DFT results

Q: What does RPBE//rev-vdW-DF2 give for the reaction Ir(cod)(Cp)* + O* → Ir(cyclo[CCH2CH2CHCHCH2CH2CH])(Cp)* + OH* on Ir(111) (cod: 1,5-cyclooctadiene) (remark: a lower path, on which other bonds change too, may exist)?
A: The barrier height from the separately adsorbed reactants is 1.04 eV.

Task: estimate the r2SCAN+rVV10//rev-vdW-DF2 result for (CH3)3CNH2* + O* → CH3C(CH2)(CH3)NH2* + OH* on W(110) (remark: the same calculation in rev-vdW-DF2 missed its lab check).
Answer: barrier height from the separately adsorbed reactants 1.48 eV